Calculated properties

Within DFT-r2SCAN, Zr2Rh3Zn2 intermetallic in C2/m, no. 12 is found to have a position of the reflectivity dip of 480 nm and a reflectance at the local minimum of the reflection spectrum of 43 %. Within DFT-r2SCAN, α-tetragonal B is found to have a formation energy from the elements of 0.10 eV per atom. In the lab, B (amorphous) shows a formation enthalpy of 0.9 kcal/mol (298.15 K, relative to beta crystalline boron). BaNiAgP in P4/nmm was studied in DFT-r2SCAN, where its worst-axis ρ0λ equals 67.0 ×10⁻¹⁶ Ω m². MgAgAl2 intermetallic in Cmcm, no. 63 was studied in DFT-r2SCAN, where its width of the hyperbolic region equals 0.00 eV and its interband ε2 averaged over 800–2500 nm equals 33. Within r²SCAN+U+rVV10 shifted to the HSE06 gap, TiGeO3 in R-3, no. 148 is found to have a calculated onset energy in excess of the band gap Eg of 0.48 eV, a lowest photon energy with direct absorption coefficient α_dir ≥ 10 μm⁻¹ of 3.01 eV, a 589 nm absorption coefficient due to k-conserving transitions of 0.00 per μm and a η_max of an ideal 0.5 μm thick solar cell (direct transitions only) of 11.7 %. Within DFT-r2SCAN, Zr2Nb3Ga4 intermetallic in P2_1/c, no. 14 is found to have a worst-axis ρ0λ of 35.0 ×10⁻¹⁶ Ω m². Within DFT-r2SCAN, MgRh5Al6 intermetallic in Immm, no. 71 is found to have an elastic tensor component C11 of 312 GPa, an elastic tensor component C12 of 137 GPa, an elastic tensor component C13 of 81.0 GPa, an elastic tensor component C22 of 254 GPa, an elastic tensor component C23 of 140 GPa and an elastic tensor component C33 of 312 GPa. Within r²SCAN shifted to the HSE06 gap, LiSr2CN2I3 in Fd-3m, no. 227 is found to have a lowest photon energy with direct absorption coefficient α_dir ≥ 10 μm⁻¹ of 5.76 eV, a 589 nm absorption coefficient due to k-conserving transitions of 0.00 per μm and a η_max of an ideal 0.5 μm thick solar cell (direct transitions only) of 0.0 %. Within r²SCAN+rVV10, C7H12N2O3 in P-1, no. 2 is found to have a shear modulus of 3.9 GPa, an elastic modulus of 10.7 GPa, a negative ratio of transverse to axial strain of 0.38, a ρ of 1.44 g/cm³, a bulk modulus of elasticity of 14.0 GPa and an AU of 3.2. Hf2In4Ga intermetallic in P4/mbm, no. 127 was studied in DFT-r2SCAN, where its calculated energy gap equals 0.00 eV. Within r²SCAN shifted to the HSE06 gap, the lanthanum erbium sulfide LaErS3 in Pnma, no. 62 is found to have a n (E ∥ a, λ = 589 nm) of 2.76, a n (E ∥ b, λ = 589 nm) of 2.75 and a nc(589 nm) of 2.70. Within DFT-r2SCAN, Mg2MoO7Se in P2_1, no. 4 is found to have an electron effective mass for density of states calculations of 19 mₑ, an effective conduction band density of states (300 K) of 2e+21 per cm³, an energy separation to the next conduction band of 0.00 eV, a mh of 2.6 mₑ, a mdh* of 2.6 mₑ and a valence-band effective DOS at room temperature of 1.1e+20 per cm³. Within DFT-r2SCAN, Sc2Rh4ZnIn in P4/mmm is found to have an elastic tensor component C11 of 271 GPa, an elastic tensor component C12 of 103 GPa, an elastic tensor component C13 of 124 GPa, an elastic tensor component C33 of 256 GPa, an elastic tensor component C44 of 82.4 GPa and an elastic tensor component C66 of 63.0 GPa. Within r²SCAN+rVV10, the lanthanum protactinium telluride La2Pa2Te7 in Imm2, no. 44 is found to have a Pa–Te nearest-neighbor distance of 3.06 Å and a La–Te nearest-neighbor distance of 3.14 Å. Within DFT-r2SCAN, Zr8C4ON3 in R-3m, no. 166 is found to have a C_abs/V of a small sphere in water (400–700 nm) of 31 μm²/μm³ and a C_abs/V of a small sphere in water (700–1350 nm) of 6.0 μm²/μm³. Within DFT-r2SCAN, the palladium silicide Pd4Si in Fdd2, no. 43 is found to have a 4d orbital population per Pd atom (occupied states) of 9.3, a centroid of the occupied Pd 4d PDOS (EF = 0) of -2.90 eV, a 3p orbital population per Si atom (occupied states) of 2.5 and a centroid of the occupied Si 3p PDOS (EF = 0) of -4.76 eV. BaRh4Bi12 in Im-3 was studied in r²SCAN+rVV10, where its 6p orbital population per Bi atom (occupied states) equals 3.2 and its centroid of the occupied Bi 6p PDOS (EF = 0) equals -3.13 eV. Within DFT-r2SCAN, the titanium vanadium boride Ti2VB2 in P4/mbm, no. 127 is found to have a D(EF) of 0.52 per eV per atom. Within DFT-r2SCAN, La2CdPtO6 in P21/c is found to have an energy above the ground-state hull of 0.0 meV atom⁻¹, a cohesive energy per atom of 5.54 eV per atom, a ρ of 8.26 g/cm³ and a spin-orbit-corrected formation energy per atom of -2.381 eV per atom. the barium terbium palladium oxide Ba4TbPd3O12 in C2/m, no. 12 was studied in DFT-r2SCAN, where its cell volume per atom equals 14.8 Å³ per atom. OsOF4 in P2_12_12_1, no. 19 was studied in r²SCAN+rVV10 shifted to the HSE06 gap, where its zero-frequency electronic refractive index equals 1.87, its high-frequency dielectric constant ε∞ equals 3.49, its refractive index at 589 nm equals 1.95, its double refraction at long wavelengths equals 0.229, its birefringence at 589 nm equals 0.216 and its lowest photon energy with direct absorption coefficient α_dir ≥ 1 μm⁻¹ equals 2.61 eV. Sr2RbIO6 in R-3, no. 148 was studied in DFT-r2SCAN, where its ⟨q_Bader⟩(Rb) equals 0.85 e, its ⟨q_Bader⟩(Sr) equals 1.65 e, its ⟨q_Bader⟩(I) equals 3.63 e and its ⟨q_Bader⟩(O) equals -1.30 e. Na2FeCO7S in P2_1/m, no. 11 was studied in r²SCAN+U shifted to the HSE06 gap, where its n (E ∥ b, λ = 589 nm) equals 1.54, its refractive index at 589 nm for light polarized at 13° to a equals 1.59 and its refractive index at 12° from [001] at a wavelength of 589 nm equals 1.63. the dysprosium hafnium sulfide Dy2HfS5 in Pnma, no. 62 was studied in DFT-r2SCAN, where its ⟨q_Bader⟩(Dy) equals 1.97 e, its ⟨q_Bader⟩(Hf) equals 2.25 e and its ⟨q_Bader⟩(S) equals -1.24 e. the potassium thallium antimonide K6Tl2Sb3 in C2/c, no. 15 was studied in r²SCAN+rVV10, where its VBM-referenced center of mass of the occupied Sb 5s partial DOS equals -8.16 eV, its 5p orbital population per Sb atom (occupied states) equals 4.3 and its VBM-referenced center of mass of the occupied Sb 5p partial DOS equals -1.10 eV. Within DFT-r2SCAN, moganite (SiO2) is found to have a mh at 25° to the (001) plane normal of 3.3 mₑ, a hole band mass in a direction inclined at 25° to [100] of 8.2 mₑ and a hole eff. mass (b direction) of 8.9 mₑ. Sr2P2TeO9 in P-1 was studied in r²SCAN shifted to the HSE06 gap, where its lowest photon energy with direct absorption coefficient α_dir ≥ 1 μm⁻¹ equals 5.28 eV, its calculated onset energy in excess of the band gap Eg equals 0.19 eV, its lowest photon energy with direct absorption coefficient α_dir ≥ 10 μm⁻¹ equals 6.05 eV, its 589 nm absorption coefficient due to k-conserving transitions equals 0.00 per μm and its η_max of an ideal 0.5 μm thick solar cell (direct transitions only) equals 0.0 %. Ba3SrSn2O6 in P-3m1 was studied in DFT-HSE06, where its calculated Eg^dir equals 3.07 eV, its calculated energy gap including spin-orbit interaction equals 2.70 eV and its calculated direct gap Eg,dir with spin-orbit coupling included equals 3.05 eV. Within r²SCAN+rVV10, Ca2ScHfBi4 intermetallic in P2/m, no. 10 is found to have an Im ε_inter at ħω = 3 eV of 10 and an Im ε_inter at ħω = 5 eV of 8.3. Within DFT-r2SCAN, Ba7Ca2 intermetallic in P-62m, no. 189 is found to have a D(EF) of 0.91 per eV per atom. Within r²SCAN+U, the calcium scandium molybdenum oxide CaSc2MoO6 in P1, no. 1 is found to have a Mo–O nearest-neighbor distance of 2.01 Å, a Sc–O nearest-neighbor distance of 2.03 Å and a Ca–O nearest-neighbor distance of 2.24 Å. Within DFT-r2SCAN, Ca2TiIr4Ge3 in P-4m2 is found to have an unscreened intraband plasma energy of 3.09 eV, a lowest of the three principal unscreened plasma energies of 1.70 eV, a lowest volume plasmon energy Ep of 15.91 eV, a solar-weighted absorptance of an optically thick sample of 49 %, a daylight transmittance of a 10 nm film of 31 % and a width of the hyperbolic region of 0.00 eV.